First-principles data

When a neutral Pb atom on Si's site in clean Si(001)-(2×1) under +1.5% biaxial strain (2.44 nm² cell) is calculated with HSE06-D3(BJ)//r2SCAN+rVV10 (remark: r2SCAN+rVV10 missed its lab check; includes a rearrangement of the surface), the ΔE(9→3) under a dimer row, negative when favorable is -0.01 eV.
When a neutral Se atom on Ge's site in Cl-covered Ge(001)-2×1 (1.28 nm² cell) is calculated with RPBE//r2SCAN+rVV10 (remark: r2SCAN+rVV10 missed its lab check; includes a rearrangement of the surface), the ΔE(9→3) under a dimer row, negative when favorable is -0.65 eV.